Calculated properties

- m-HfO2, Sc_Hf-Y_Hf: HSE06 (remark: the host may rearrange around Sc_Hf–Y_Hf(+2); the host may rearrange around Sc_Hf(+1); the host may rearrange around Y_Hf(+1)) binding energy of the complex (positive if bound) for (Sc_Hf-Y_Hf)[+2] formed from Sc_Hf[+1] + Y_Hf[+1] 1.17 eV